{"compound": "Zn6Se5S", "space_group": "P31m", "method": "r²SCAN", "density [g/cm^3]": 5.107, "mean NN distance [Å]": 2.404, "lattice parameter along the a axis [Å]": 6.870, "unit-cell parameter c [Å]": 6.515, "average distance d_avg from S to the 4 nearest atoms [Å]": 2.348, "average distance d_avg from Se to the 4 nearest atoms [Å]": 2.452}
{"compound": "MgAl2O4 spinel", "space_group": "Fd-3m", "system": "-2% biaxial strain in the (110) plane", "method": "r²SCAN", "density [g/cm^3]": 3.684, "mean NN distance [Å]": 1.895, "min. O–1NN distance [Å]": 1.889, "longest O bond length in the first coordination shell [Å]": 1.927, "strain component in the direction normal to (110) [%]": 1.331, "experiment": "unstrained MgAl2O4 (spinel, Fd-3m): density = 3.6 g/cm³ (296 K)"}
{"compound": "VTa2NbC4", "space_group": "P4/mmm", "method": "r²SCAN", "density [g/cm^3]": 10.74, "mean NN distance [Å]": 2.150, "lattice parameter along the a axis [Å]": 3.119, "unit-cell parameter c [Å]": 8.804, "average of the 6 shortest interatomic distances from the V site [Å]": 2.182}
{"compound": "ZnPbP2", "space_group": "P-4m2", "method": "r²SCAN", "density [g/cm^3]": 5.819, "mean NN distance [Å]": 2.442, "lattice parameter along the a axis [Å]": 4.095, "unit-cell parameter c [Å]": 5.692, "average of the 4 shortest interatomic distances from the Pb site [Å]": 2.613}
{"compound": "Ag3Ga", "space_group": "Pm-3m", "method": "r²SCAN", "density [g/cm^3]": 9.640, "mean NN distance [Å]": 2.883, "lattice parameter along the a axis [Å]": 4.077, "average of the 12 shortest interatomic distances from the Ga site [Å]": 2.883}
{"compound": "LaIrSn3", "space_group": "I4mm", "method": "r²SCAN", "density [g/cm^3]": 9.036, "mean NN distance [Å]": 2.755, "lattice parameter along the a axis [Å]": 4.797, "unit-cell parameter c [Å]": 10.98, "average of the 5 shortest interatomic distances from the Ir site [Å]": 2.599}
{"compound": "CdPb3Se3Te", "space_group": "R3m", "method": "PBEsol", "density [g/cm^3]": 7.407, "mean NN distance [Å]": 2.739, "lattice parameter along the a axis [Å]": 10.11, "unit-cell parameter c [Å]": 8.346, "average of the 4 shortest interatomic distances from the Pb site [Å]": 3.020}
{"compound": "TaVCo6", "space_group": "Cmmm", "method": "r²SCAN", "remark": "doubtful", "density [g/cm^3]": 10.41, "mean NN distance [Å]": 2.481, "lattice parameter along the a axis [Å]": 5.067, "lattice constant b [Å]": 7.255, "unit-cell parameter c [Å]": 5.080, "average of the 12 shortest interatomic distances from the Co site [Å]": 2.546}
{"compound": "V2CuPd5", "space_group": "I4/mmm", "method": "r²SCAN", "density [g/cm^3]": 10.31, "mean NN distance [Å]": 2.638, "lattice parameter along the a axis [Å]": 3.823, "unit-cell parameter c [Å]": 15.37, "average distance d_avg from Cu to the 12 nearest atoms [Å]": 2.750, "average distance d_avg from Pd to the 12 nearest atoms [Å]": 2.717}
{"compound": "BaLaIr2Ge6", "space_group": "Amm2", "method": "PBEsol", "density [g/cm^3]": 9.059, "mean NN distance [Å]": 2.602, "lattice parameter along the a axis [Å]": 6.308, "lattice constant b [Å]": 6.304, "unit-cell parameter c [Å]": 10.11, "average of the 17 shortest interatomic distances from the La site [Å]": 3.382}
{"compound": "Ta2Ni", "space_group": "P4/nmm", "method": "r²SCAN", "density [g/cm^3]": 15.01, "mean NN distance [Å]": 2.671, "lattice parameter along the a axis [Å]": 3.202, "unit-cell parameter c [Å]": 9.073, "average of the 14 shortest interatomic distances from the Ni site [Å]": 2.814}
{"compound": "Ru7Rh", "space_group": "Fmm2", "method": "r²SCAN", "density [g/cm^3]": 12.45, "mean NN distance [Å]": 2.638, "lattice parameter along the a axis [Å]": 5.409, "lattice constant b [Å]": 8.533, "unit-cell parameter c [Å]": 9.366, "average of the 12 shortest interatomic distances from the Rh site [Å]": 2.676}
{"compound": "Ba4As2ClBr", "space_group": "P2/m", "method": "r²SCAN", "density [g/cm^3]": 4.455, "mean NN distance [Å]": 3.299, "lattice parameter along the a axis [Å]": 8.187, "lattice constant b [Å]": 4.767, "unit-cell parameter c [Å]": 8.258, "conventional unit-cell parameter β [°]": 109.6}
{"compound": "PbIn2S2Te2", "space_group": "R3m", "method": "rVV10", "density [g/cm^3]": 6.272, "mean NN distance [Å]": 2.883, "lattice parameter along the a axis [Å]": 4.145, "unit-cell parameter c [Å]": 40.36, "average of the 6 shortest interatomic distances from the Pb site [Å]": 3.190}
{"compound": "BaCa2ZnO4", "space_group": "Cmmm", "method": "r²SCAN", "density [g/cm^3]": 5.017, "mean NN distance [Å]": 2.349, "lattice parameter along the a axis [Å]": 6.822, "lattice constant b [Å]": 9.981, "unit-cell parameter c [Å]": 3.372, "average distance d_avg from Ca to the 6 nearest atoms [Å]": 2.437}
{"compound": "CdPb3S3Se", "space_group": "R3m", "method": "r²SCAN", "density [g/cm^3]": 5.727, "mean NN distance [Å]": 2.716, "lattice parameter along the a axis [Å]": 4.182, "unit-cell parameter c [Å]": 52.21, "average of the 4 shortest interatomic distances from the Pb site [Å]": 2.913}
{"compound": "CSi4", "space_group": "C2/m", "method": "r²SCAN", "density [g/cm^3]": 2.630, "mean NN distance [Å]": 2.013, "lattice parameter along the a axis [Å]": 11.87, "lattice constant b [Å]": 3.495, "unit-cell parameter c [Å]": 8.742, "conventional unit-cell parameter β [°]": 120.0}
{"compound": "NbReS3Se", "space_group": "P3m1", "method": "r2SCAN+D3(BJ)", "density [g/cm^3]": 6.628, "mean NN distance [Å]": 2.446, "lattice parameter along the a axis [Å]": 3.314, "unit-cell parameter c [Å]": 11.96, "average of the 6 shortest interatomic distances from the Nb site [Å]": 2.466}
{"compound": "V2PdN", "space_group": "P63/mmc", "method": "r²SCAN", "density [g/cm^3]": 8.006, "mean NN distance [Å]": 2.159, "lattice parameter along the a axis [Å]": 2.880, "unit-cell parameter c [Å]": 12.84, "average of the 3 shortest interatomic distances from the V site [Å]": 1.974}
{"compound": "Ta8Co3C", "space_group": "P422", "method": "r²SCAN", "density [g/cm^3]": 15.36, "mean NN distance [Å]": 2.502, "lattice parameter along the a axis [Å]": 5.971, "unit-cell parameter c [Å]": 4.961, "average of the 10 shortest interatomic distances from the Co site [Å]": 2.553}
{"compound": "Nb3W5", "space_group": "Cmmm", "method": "r²SCAN", "density [g/cm^3]": 15.02, "mean NN distance [Å]": 2.772, "lattice parameter along the a axis [Å]": 6.427, "lattice constant b [Å]": 9.077, "unit-cell parameter c [Å]": 4.541, "average of the 8 shortest interatomic distances from the Nb site [Å]": 2.783}
{"compound": "BeCu2Br3Cl", "space_group": "Cm", "method": "r²SCAN", "density [g/cm^3]": 4.264, "mean NN distance [Å]": 2.187, "lattice parameter along the a axis [Å]": 7.989, "lattice constant b [Å]": 7.857, "unit-cell parameter c [Å]": 6.422, "conventional unit-cell parameter β [°]": 127.4}
{"compound": "ScHfPtZn", "space_group": "P4mm", "method": "PBEsol", "density [g/cm^3]": 11.45, "mean NN distance [Å]": 2.824, "lattice parameter along the a axis [Å]": 3.296, "unit-cell parameter c [Å]": 6.461, "average of the 8 shortest interatomic distances from the Pt site [Å]": 2.831}
{"compound": "HfNi2P2", "space_group": "I4/mmm", "method": "r²SCAN", "density [g/cm^3]": 9.360, "mean NN distance [Å]": 2.337, "lattice parameter along the a axis [Å]": 3.673, "unit-cell parameter c [Å]": 9.408, "average of the 16 shortest interatomic distances from the Hf site [Å]": 2.904}